Simulation summary

amorphous Ta2O5 film surface with an areal OH density of 4.7/nm², MoCl5 adsorbed on a full inhibitor layer of butylphosphonic acid (bound by BuPO3H2 + OH* → PC4H10O3* + H2O; 4.7 per nm²), 1.27 nm² cell; optB88-vdW//r2SCAN+rVV10 (remark: not checked against measurements; one patch of a glass that a learned potential made; the slab has a lower form); energy change on adsorption of the intact molecule (negative if bound): -0.81 eV